Simulation summary

Compound & Space group & Method & vt (polycrystal) [km s⁻¹] & Debye temperature from elastic wave velocities [K] \\
\hline
Zr2Hf3TiO2 & Imm2 & MACE-MPA-0 (machine-learned potential) & 2.286 & 298.4 \\